Calculated properties

r²SCAN gives tetragonal Ti5MoAl2 [I4/mmm, no. 139] a 3d-projected local density of states at the Fermi level per eV per titanium atom of 0.54, a 4d-projected local density of states at the Fermi level per eV per molybdenum atom of 0.20 and a 3p-projected local density of states at the Fermi level per eV per aluminum atom of 0.23.

r2SCAN+rVV10 gives hexagonal BaAl [P6_3/mmc, no. 194] a 5d-projected local density of states at the Fermi level per eV per barium atom of 0.34 and a 3p-projected local density of states at the Fermi level per eV per aluminum atom of 0.18.

r2SCAN+rVV10 gives Zr4Te5Se [C2/m] a 4d-projected local density of states at the Fermi level per eV per zirconium atom of 0.55, a 5s-projected local density of states at the Fermi level per eV per tellurium atom of 0.004, a 5p-projected local density of states at the Fermi level per eV per tellurium atom of 0.15 and a 4p-projected local density of states at the Fermi level per eV per selenium atom of 0.017.

r²SCAN gives rhombohedral Sc2Ti3Zn2 [R3m, no. 160] a 3d-projected local density of states at the Fermi level per eV per scandium atom of 0.71, a 3d-projected local density of states at the Fermi level per eV per titanium atom of 0.78 and a 3d-projected local density of states at the Fermi level per eV per zinc atom of 0.016.

r²SCAN predicts that orthorhombic Pt3Au2In8 [Cmmm, no. 65] has a 5d-projected local density of states at the Fermi level per eV per platinum atom of 0.25, a 5d-projected local density of states at the Fermi level per eV per gold atom of 0.078, a 5s-projected local density of states at the Fermi level per eV per indium atom of 0.10 and a 5p-projected local density of states at the Fermi level per eV per indium atom of 0.27.

r²SCAN gives Nb12PtAu3 [Pmmm] a 4d-projected local density of states at the Fermi level per eV per niobium atom of 1.68, a 5d-projected local density of states at the Fermi level per eV per platinum atom of 0.52 and a 5d-projected local density of states at the Fermi level per eV per gold atom of 0.33.

r²SCAN gives Sr8PdPt2 [C2/m] a 4d-projected local density of states at the Fermi level per eV per strontium atom of 0.48, a 4d-projected local density of states at the Fermi level per eV per palladium atom of 0.039 and a 5d-projected local density of states at the Fermi level per eV per platinum atom of 0.065.

r²SCAN gives orthorhombic CaRhZn [Pnma, no. 62] a 3d-projected local density of states at the Fermi level per eV per calcium atom of 0.28, a 4d-projected local density of states at the Fermi level per eV per rhodium atom of 0.40 and a 3d-projected local density of states at the Fermi level per eV per zinc atom of 0.013.